Computed values

TlZnI₃ in #1
functional: r2SCAN+rVV10
energy above hull: 27 meV/atom
cohesive energy: 2.35 eV/atom
density: 5.49 g/cm³
formation energy with spin-orbit coupling: -0.627 eV/atom

tetragonal CsPb₂Br₅ in #140
functional: r2SCAN+rVV10
mean Bader charge (Cs): 0.84 e
mean Bader charge (Pb): 1.20 e
mean Bader charge (Br): -0.65 e

ordered MgTa₀.₅Nb₀.₅N₂ in #10
functional: r2SCAN
interband ε2 (3 eV): 7.4
interband ε2 (5 eV): 3.2

Pt6ZnGa8 in R-3
functional: r2SCAN
wavelength (dip in reflectance): 670 nm
reflectance (dip in reflectance): 43 %

HfZr3Pt2 in P4mm
functional: r2SCAN
shear modulus: 60.7 GPa
Young's modulus: 160 GPa
Poisson ratio: 0.32
density: 11.8 g/cm³
hydrostatic bulk modulus: 147 GPa
universal anisotropy index: 0.42

SrLaBi₂S₆ in #14
functional: r2SCAN+rVV10
nearest neighbours (S–S): 2.12 Å
nearest neighbours (Bi–S): 2.58 Å
nearest neighbours (La–S): 2.92 Å
nearest neighbours (Sr–S): 3.05 Å

Sr₂ZnBiAs in #36
functional: r2SCAN+rVV10
electron effective mass: 0.62 electron masses

Ca2InGaF8 in P2/m
functional: r2SCAN
shear modulus: 13.3 GPa
Young's modulus: 36.9 GPa
Poisson ratio: 0.39
density: 3.74 g/cm³
hydrostatic bulk modulus: 50.6 GPa
universal anisotropy index: 28

Ce₂Ni₅C₃ in #127
functional: r2SCAN
states at the Fermi level per eV per atom of its element (Ce 5d): 0.21
states at the Fermi level per eV per atom of its element (Ce 4f): 2.39
states at the Fermi level per eV per atom of its element (Ni 3d): 0.28
states at the Fermi level per eV per atom of its element (C 2p): 0.11

C11H14Ag2I3NS2 in P-1
functional: r2SCAN+rVV10
bulk modulus: 13 GPa

Rb₂BeSiSe₄ in #70
functional: r2SCAN+rVV10
calculated band gap: 2.72 eV

LaTaO4 in P21/c
functional: r2SCAN
electron effective mass: 0.71 electron masses

Y₂InCl₇ in #62
functional: r2SCAN+rVV10
mean Bader basin volume (Y): 13.9 Å³
mean Bader basin volume (In): 30.8 Å³
mean Bader basin volume (Cl): 30.0 Å³

PbHg₂ZnF₈ in #10
functional: HSE06
calculated least direct gap: 4.37 eV
calculated band gap with spin-orbit coupling: 3.59 eV
calculated least direct gap with spin-orbit coupling: 4.32 eV

K3Tb2ScS6 in C2/m
functional: r2SCAN+rVV10 shifted to the HSE06 gap
refractive index at long wavelengths: 2.20
electronic permittivity: 4.82
refractive index at 589 nm: 2.31
birefringence at long wavelengths: 0.118
birefringence at 589 nm: 0.152
Abbe number: 14

V₂WRh₉ in #166
functional: r2SCAN
formation energy: -0.38 eV per atom